DFT results

According to r²SCAN+U, CrIn2CoO6 in P21/c has a formation energy from the elements of -1.8 eV/atom. At the DFT-r2SCAN level, CuSr2O4 in I4/mmm shows a formation energy from the elements of -2.0 eV/atom. At the r²SCAN+U+rVV10 level, LiMnTiCl6 in P312 shows a formation energy from the elements of -1.8 eV/atom. At the HSEsol level, Cs2NaP7 in P1 shows a formation energy from the elements of -0.4 eV/atom. At the r²SCAN+rVV10 level, Tl2TeI6 in P21/c shows a formation energy from the elements of -0.4 eV/atom. According to DFT-r2SCAN, PtPdMn in P4/mmm has a formation energy from the elements of -0.5 eV/atom. At the r²SCAN+U level, CoKF4 in P21/m shows a formation energy from the elements of -2.5 eV/atom. According to r²SCAN+U, Tc2OsCrBa4O12 in P4/mmm has a formation energy from the elements of -2.5 eV/atom. At the DFT-r2SCAN level, KSbP2S6 in P21 shows a formation energy from the elements of -0.6 eV/atom. At the r²SCAN+U level, Zn7Mn2O9 in Cm shows a formation energy from the elements of -1.8 eV/atom. According to DFT-PBE, NbB3C3 in Pm-3n has a formation energy from the elements of 0.7 eV/atom. At the DFT-r2SCAN level, Pd2Cu4Sn in P4/nmm shows a formation energy from the elements of -0.2 eV/atom. At the HSEsol level, Tl2HgSiTe4 in I-42m shows a formation energy from the elements of -0.3 eV/atom. At the DFT-r2SCAN level, Mn3Ni4CaO12 in Im-3 shows a formation energy from the elements of -1.7 eV/atom. According to r²SCAN+U, FeMnF6 in C2/m has a formation energy from the elements of -2.7 eV/atom. At the r²SCAN+rVV10 level, MnWCl7 in P1 shows a formation energy from the elements of -1.3 eV/atom. At the DFT-r2SCAN level, SrGa2 (strontium digallide) in P6/mmm shows a formation energy from the elements of -0.6 eV/atom. According to r²SCANh, MgSiN2 (magnesium silicon nitride) in R-3m has a formation energy from the elements of -1.1 eV/atom. At the DFT-r2SCAN level, Sr2Sb in P4/nmm shows a formation energy from the elements of -1.0 eV/atom. According to DFT-r2SCAN, Al4GaCo2 in Cmcm has a formation energy from the elements of -0.4 eV/atom. According to DFT-HSE06, NaKSO4 in Ama2 has a formation energy from the elements of -1.9 eV/atom. According to r²SCAN+rVV10, CuGd2KS4 in Cmcm has a formation energy from the elements of -1.9 eV/atom. According to DFT-PBE, VAl3O6 in Pc has a formation energy from the elements of -2.7 eV/atom. According to DFT-HSE06, CsAgI2 in P4/nmm has a formation energy from the elements of -1.0 eV/atom. At the r²SCAN+rVV10 level, Fe2Al2O8H3 in Pm shows a formation energy from the elements of -2.0 eV/atom. According to DFT-PBE, W3Ti in Fm-3m has a formation energy from the elements of -0.1 eV/atom. According to DFT-r2SCAN, Mg3AlBN4 in P2/m has a formation energy from the elements of -1.2 eV/atom. According to DFT-r2SCAN, high-temperature hexagonal cesium copper trichloride has a formation energy from the elements of -1.4 eV/atom. At the DFT-PBE level, FeGd2C2Br in Amm2 shows a formation energy from the elements of -0.7 eV/atom. According to r²SCAN+rVV10, NiCrO3 in P21/c has a formation energy from the elements of -1.8 eV/atom. At the DFT-PBE level, Ni5Sc8Si7 in Amm2 shows a formation energy from the elements of -0.8 eV/atom. At the r²SCAN+U level, Co2AgF6 in C2/m shows a formation energy from the elements of -2.0 eV/atom.